Computed values

crystal & method & remark & thermochemical threshold at 0 K [eV] \\
\hline
gas-phase dissociative ionization e⁻ + HfCl3(NHMe) → HfCl2(NHMe) + Cl⁺ + 2 e⁻ & ωB97M-V//ωB97X-D3(BJ) & not checked against measurements & 18.30 \\